DFT results

With LAK on r2SCAN geometries, we obtain for an O atom (neighbours Zn at 1.89 Å (which has 3 O), Zn at 1.93 Å (4 O), Zn at 2.06 Å (5 O), Zn at 2.14 Å (5 O); 2.22 Å from the defect) at an O vacancy with one H 3.5 Å away (charge 0; as H on metal; the missing O was bonded to 1 Ga and 3 Zn; the metals nearest to the vacant site are Zn at 1.6 Å, Zn at 2.0 Å, Zn at 2.0 Å, Zn at 2.2 Å and Zn at 3.2 Å) in amorphous InGaZnO_x (In/Ga/Zn molar ratio 2/1/3) (remark: not checked against measurements; a learned potential made the glass; this form is never the stable one in HSE06) an isotropic ¹⁷O hyperfine coupling of -30.9 MHz, a principal ¹⁷O hyperfine value (smallest in size) of -21.6 MHz, a principal ¹⁷O hyperfine value (middle in size) of -21.9 MHz and a principal ¹⁷O hyperfine value (largest in size) of -49.0 MHz.
With HSE06 on r2SCAN geometries, we obtain for an O atom (neighbours Zn at 1.97 Å (which has 4 O), In at 2.14 Å (3 O), In at 2.19 Å (6 O), In at 2.25 Å (5 O); 2.92 Å from the defect) at an O vacancy holding one H (charge 0; as H on metal; the missing O was bonded to 2 In and 2 Zn; nearest metals Zn at 1.8 Å, Zn at 2.0 Å, Ga at 3.3 Å, In at 3.3 Å and In at 3.4 Å) in low-density amorphous InGaZnO4 (5.24 g/cm³) (remark: not checked against measurements; a learned potential made the glass; it may ionize in a larger cell; this form is never the stable one in HSE06) an isotropic ¹⁷O hyperfine coupling of -116 MHz, a principal ¹⁷O hyperfine value (smallest in size) of -97.0 MHz, a principal ¹⁷O hyperfine value (middle in size) of -97.0 MHz and a principal ¹⁷O hyperfine value (largest in size) of -155 MHz.
With r²SCAN, we obtain for an O atom (neighbours Ga at 1.84 Å (which has 4 O), Ga at 1.85 Å (3 O), Zn at 1.94 Å (4 O); 5.02 Å from the defect) at an O vacancy holding one H (charge 0; as H on metal; the missing O was bonded to 2 In and 2 Zn; nearest metals Zn at 1.8 Å, In at 2.1 Å, Zn at 2.5 Å, In at 2.5 Å and Zn at 3.7 Å) in amorphous InGaZnO_x (In/Ga/Zn molar ratio 3/1/1) (remark: not checked against measurements; a learned potential made the glass; it may ionize in a larger cell; this form is never the stable one in HSE06) an isotropic ¹⁷O hyperfine coupling of -92.0 MHz, a principal ¹⁷O hyperfine value (smallest in size) of -83.0 MHz, a principal ¹⁷O hyperfine value (middle in size) of -84.0 MHz and a principal ¹⁷O hyperfine value (largest in size) of -108 MHz.
With r²SCAN, we obtain for an O atom (neighbours In at 2.08 Å (which has 4 O), In at 2.09 Å (4 O), In at 2.18 Å (6 O); 2.89 Å from the defect) at an O vacancy with one H 3.4 Å away (charge 0; as H on metal; the missing O was bonded to 2 In and 1 Ga; the metals nearest to the vacant site are In at 2.0 Å, In at 2.1 Å, In at 3.4 Å, In at 3.5 Å and In at 3.7 Å) in amorphous indium-gallium oxide (3:1 In:Ga) (remark: not checked against measurements; a learned potential made the glass; this form is never the stable one in HSE06) an isotropic ¹⁷O hyperfine coupling of -98.0 MHz, a principal ¹⁷O hyperfine value (smallest in size) of -72.0 MHz, a principal ¹⁷O hyperfine value (middle in size) of -73.0 MHz and a principal ¹⁷O hyperfine value (largest in size) of -148 MHz.
With r²SCAN, we obtain for an O atom (neighbours Ga at 1.85 Å (which has 3 O), Zn at 1.95 Å (4 O), In at 2.08 Å (5 O); 3.04 Å from the defect) at an O vacancy with one H 2.2 Å away (charge 0; as H on metal; the missing O was bonded to 2 In and 1 Ga; the metals nearest to the vacant site are Ga at 1.7 Å, In at 2.0 Å, In at 2.4 Å, Ga at 3.4 Å and Zn at 3.5 Å) in amorphous InGaZnO_x (In/Ga/Zn molar ratio 3/1/2) (remark: not checked against measurements; a learned potential made the glass; this form is never the stable one in HSE06) an isotropic ¹⁷O hyperfine coupling of -53.9 MHz, a principal ¹⁷O hyperfine value (smallest in size) of -44.8 MHz, a principal ¹⁷O hyperfine value (middle in size) of -45.3 MHz and a principal ¹⁷O hyperfine value (largest in size) of -71.7 MHz.
With HSE06 on r2SCAN geometries, we obtain for an O atom (neighbours Ga at 1.82 Å (which has 3 O), Zn at 1.97 Å (5 O), Zn at 2.04 Å (4 O); 2.98 Å from the defect) at an O vacancy holding one H (charge 0; as H on metal; the missing O was bonded to 1 Ga and 2 Zn; nearest metals Zn at 1.2 Å, Ga at 1.7 Å, Zn at 2.5 Å, Zn at 3.3 Å and Ga at 3.4 Å) in amorphous gallium-zinc oxide (1:2 Ga:Zn) (remark: not checked against measurements; a learned potential made the glass; it may ionize in a larger cell; this form is never the stable one in HSE06) an isotropic ¹⁷O hyperfine coupling of -54.1 MHz, a principal ¹⁷O hyperfine value (smallest in size) of -42.0 MHz, a principal ¹⁷O hyperfine value (middle in size) of -42.3 MHz and a principal ¹⁷O hyperfine value (largest in size) of -77.9 MHz.
Calculations on an O atom (neighbours Ga at 1.82 Å (which has 4 O), Ga at 1.85 Å (3 O), Ga at 2.18 Å (5 O); 2.17 Å from the defect) at an O vacancy with one H 3.4 Å away (charge 0; as H on metal; the missing O was bonded to 3 Ga; the metals nearest to the vacant site are Ga at 2.2 Å, Ga at 2.4 Å, Ga at 2.6 Å, Ga at 3.1 Å and Ga at 3.3 Å) in Ga2O3 in the amorphous phase with HSE06 on r2SCAN geometries (remark: not checked against measurements; a learned potential made the glass; this form is never the stable one in HSE06) yield an isotropic ¹⁷O hyperfine coupling of -48.0 MHz, a principal ¹⁷O hyperfine value (smallest in size) of -37.3 MHz, a principal ¹⁷O hyperfine value (middle in size) of -38.2 MHz and a principal ¹⁷O hyperfine value (largest in size) of -68.4 MHz.
With r²SCAN, we obtain for an O atom (neighbours Ga at 1.84 Å (which has 4 O), Ga at 1.94 Å (4 O), Zn at 2.08 Å (4 O); 2.67 Å from the defect) at an O vacancy holding two H (charge +1; as H2; the missing O was bonded to 2 Ga and 2 Zn; nearest metals Ga at 2.2 Å, Ga at 2.3 Å, Zn at 2.3 Å, Zn at 2.4 Å and Zn at 3.4 Å) in amorphous gallium-zinc oxide (2:1 Ga:Zn) (remark: not checked against measurements; a learned potential made the glass; this form is never the stable one in HSE06) an isotropic ¹⁷O hyperfine coupling of -71.7 MHz, a principal ¹⁷O hyperfine value (smallest in size) of -63.5 MHz, a principal ¹⁷O hyperfine value (middle in size) of -63.6 MHz and a principal ¹⁷O hyperfine value (largest in size) of -88.0 MHz.
Calculations on an O atom (neighbours In at 2.04 Å (which has 4 O), In at 2.11 Å (4 O), In at 2.24 Å (6 O); 3.38 Å from the defect) at an O vacancy holding one H (charge 0; as H on metal; the missing O was bonded to 1 In and 2 Ga; nearest metals Ga at 1.8 Å, In at 2.2 Å, Ga at 2.3 Å, Ga at 3.3 Å and Ga at 3.7 Å) in amorphous In-Ga oxide (In:Ga = 1:2) with LAK on r2SCAN geometries (remark: not checked against measurements; a learned potential made the glass; this form is never the stable one in HSE06) yield an isotropic ¹⁷O hyperfine coupling of -73.0 MHz, a principal ¹⁷O hyperfine value (smallest in size) of -55.0 MHz, a principal ¹⁷O hyperfine value (middle in size) of -56.0 MHz and a principal ¹⁷O hyperfine value (largest in size) of -110 MHz.
Calculations on an O atom (neighbours Ga at 1.89 Å (which has 4 O), Ga at 2.00 Å (5 O), Ga at 2.01 Å (4 O), In at 2.43 Å (6 O); 2.69 Å from the defect) at an O vacancy holding one H (charge 0; as H on metal; the missing O was bonded to 2 Ga; nearest metals Ga at 1.7 Å, Ga at 2.1 Å, Ga at 2.7 Å, Zn at 2.8 Å and Zn at 3.1 Å) in amorphous InGaZnO_x (In/Ga/Zn molar ratio 1/4/1) with LAK on r2SCAN geometries (remark: not checked against measurements; a learned potential made the glass; it may ionize in a larger cell; this form is never the stable one in HSE06) yield an isotropic ¹⁷O hyperfine coupling of -81.8 MHz, a principal ¹⁷O hyperfine value (smallest in size) of -74.1 MHz, a principal ¹⁷O hyperfine value (middle in size) of -74.3 MHz and a principal ¹⁷O hyperfine value (largest in size) of -97.1 MHz.
With HSE06 on r2SCAN geometries, we obtain for an O atom (neighbours Zn at 1.90 Å (which has 4 O), Zn at 1.95 Å (4 O), Zn at 1.95 Å (3 O), Zn at 2.11 Å (4 O); 3.54 Å from the defect) at an O vacancy (charge +1; the missing O was bonded to 4 Zn; nearest metals Zn at 1.8 Å, Zn at 2.1 Å, Zn at 3.1 Å, Zn at 3.2 Å and In at 3.4 Å) in amorphous InGaZnO_x (In/Ga/Zn molar ratio 1/1/4) (remark: not checked against measurements; a learned potential made the glass; it may ionize in a larger cell; this form is never the stable one in HSE06) an isotropic ¹⁷O hyperfine coupling of -46.5 MHz, a principal ¹⁷O hyperfine value (smallest in size) of -37.9 MHz, a principal ¹⁷O hyperfine value (middle in size) of -38.1 MHz and a principal ¹⁷O hyperfine value (largest in size) of -63.6 MHz.
Calculations on an O atom (neighbours In at 2.12 Å (which has 5 O), In at 2.13 Å (3 O), Zn at 2.19 Å (5 O), In at 2.23 Å (6 O); 2.92 Å from the defect) at an O vacancy with one H 2.7 Å away (charge 0; as H on metal; the missing O was bonded to 3 In; the metals nearest to the vacant site are In at 1.7 Å, Zn at 2.4 Å, In at 2.5 Å, Zn at 2.5 Å and Zn at 3.2 Å) in amorphous indium-zinc oxide (2:1 In:Zn) with HSE06 on r2SCAN geometries (remark: not checked against measurements; a learned potential made the glass; the structure isn't a minimum in HSE06; it may ionize in a larger cell; this form is never the stable one in HSE06) yield an isotropic ¹⁷O hyperfine coupling of -23.0 MHz, a principal ¹⁷O hyperfine value (smallest in size) of -15.9 MHz, a principal ¹⁷O hyperfine value (middle in size) of -16.0 MHz and a principal ¹⁷O hyperfine value (largest in size) of -37.1 MHz.